Calculated properties

When a vanadium substitutional on Cr (site 1 of 2) in Cr3Mn3O8 (space group C2/m) (1 in 6) is calculated with PBEsol (remark: not the ground state; doubtful: the moment doesn't fit the electron count, so bands are partly filled on this k-mesh), the net spin moment of the cell is 44.01 μB and the largest spin moment on one atom is 3.966 μB.
We ran r2SCAN on a CuZnAs(0001) slab (space group P-3m1) (14.4 Å film) and found that its mean distance to the nearest neighbour is 2.440 Å, its distance between the film's outermost nuclei is 11.89 Å and its shortest distance between two atoms is 2.386 Å.
We ran r2SCAN+D3(BJ)-ATM on the (100) surface of imiterite (Ag2HgS2) (space group P21/c) (11.6 Å film) and found that its electron affinity is 4.71 eV.
We ran r2SCAN on a Sc substitutional on Nb in WC-type niobium(III) nitride (1 in 18) and found that its substitution energy is -0.04 eV.